First-principles data

According to HSE06 on r²SCAN+rVV10 geometries, a 6-layer stack of BN in Ab Bc Ab Ca Ab Bc stacking (sites lettered from the bottom, anions in capitals) (remark: not checked against measurements) has a layer-projected weight of the conduction band minimum (CBM) on layer 5 from the bottom of 14 % and a layer-projected weight of the conduction band minimum (CBM) on layer 6 from the bottom of 9 %.